Calculated properties

DFT-r2SCAN predicts that B5 Mo1 Os4 (P-6m2) has a shear elastic modulus of 214 GPa and an elastic modulus (E) of 534 GPa. r2SCAN+rVV10 predicts that Li2 Sn1 Te4 Zn1 (I-4) has a shear elastic modulus of 13 GPa and an elastic modulus (E) of 33 GPa. Experiment gives ZnO (P63mc) a Young's modulus of 122 GPa (single crystal). Experiment gives ZnO (wurtzite, P63mc) a shear modulus of 46.3 GPa (single crystal, 298 K, Hill average from single-crystal constants, ultrasonic pulse). r2SCAN+rVV10 gives zinc monoxide (P42/mnm) a shear elastic modulus of 32 GPa and an elastic modulus (E) of 89 GPa. As measured, CaF2 (Fm-3m) has a Young's modulus of 103 GPa. As measured, CaF2 (fluorite, Fm-3m) has a shear modulus of 42.4 GPa (298 K). DFT-r2SCAN gives CaF2 (Pnma) a shear elastic modulus of 36 GPa and an elastic modulus (E) of 95 GPa. r2SCAN+rVV10 gives Ca2 Ge2 Li2 Se2 Sr1 Te4 (R-3m) a shear elastic modulus of 29 GPa and an elastic modulus (E) of 71 GPa. DFT-PBEsol predicts that Al1 Sc3 Tc16 Zr4 (P3m1) has a shear elastic modulus of 47 GPa and an elastic modulus (E) of 131 GPa. DFT-r2SCAN gives B2 Ir2 La1 (Fddd) a shear elastic modulus of 60 GPa and an elastic modulus (E) of 163 GPa. DFT-r2SCAN gives Os1 Re14 Ru1 (P-6m2) a shear elastic modulus of 192 GPa and an elastic modulus (E) of 494 GPa. r2SCAN+rVV10 gives N1 Na1 O2 W1 (C2/c) a shear elastic modulus of 20 GPa and an elastic modulus (E) of 52 GPa. r2SCAN+rVV10 gives Ge1 Pb1 Sn1 Te3 (Cm) a shear elastic modulus of 22 GPa and an elastic modulus (E) of 54 GPa. DFT-r2SCAN gives lithium metagallate (P41212) a shear elastic modulus of 43 GPa and an elastic modulus (E) of 111 GPa. DFT-r2SCAN predicts that Ir1 Pt1 Si1 (P4/nmm) has a shear elastic modulus of 87 GPa and an elastic modulus (E) of 235 GPa. r2SCAN+rVV10 predicts that Au3 Cs1 Si2 Sn1 Te6 (P3) has a shear elastic modulus of 6 GPa and an elastic modulus (E) of 16 GPa. Experimentally, Ta (Im-3m) has a shear modulus of 68.6 GPa (bcc) and a Young's modulus of 186 GPa (bulk). DFT-r2SCAN gives alpha-elemental tantalum a shear elastic modulus of 67 GPa and an elastic modulus (E) of 181 GPa. DFT-r2SCAN predicts that Nd2PdPtO5 (P41) has a shear elastic modulus of 61 GPa and an elastic modulus (E) of 162 GPa. DFT-r2SCAN predicts that Sc2Ta2C3N (I4/mmm) has a shear elastic modulus of 211 GPa and an elastic modulus (E) of 502 GPa. r2SCAN+rVV10 predicts that NaCl-type lanthanum monoarsenide has a shear elastic modulus of 45 GPa and an elastic modulus (E) of 112 GPa. r2SCAN+rVV10 predicts that Cd1 Cs2 Hg1 Mg1 Te4 (I222) has a shear elastic modulus of 11 GPa and an elastic modulus (E) of 27 GPa. DFT-r2SCAN gives O1 Ta6 (C2/c) a shear elastic modulus of 82 GPa and an elastic modulus (E) of 219 GPa. DFT-r2SCAN predicts that antiperovskite K3OI has a shear elastic modulus of 15 GPa and an elastic modulus (E) of 36 GPa. DFT-r2SCAN gives Ga1 Ge1 O3 (P-31m) a shear elastic modulus of 63 GPa and an elastic modulus (E) of 165 GPa. DFT-r2SCAN gives cadmium aluminum oxide (Pnma) a shear elastic modulus of 113 GPa and an elastic modulus (E) of 289 GPa. DFT-PBEsol gives Mg1 Rh3 Zn2 (P-3m1) a shear elastic modulus of 76 GPa and an elastic modulus (E) of 199 GPa. DFT-r2SCAN gives aluminum monophosphide (P42/mnm) a shear elastic modulus of 35 GPa and an elastic modulus (E) of 92 GPa.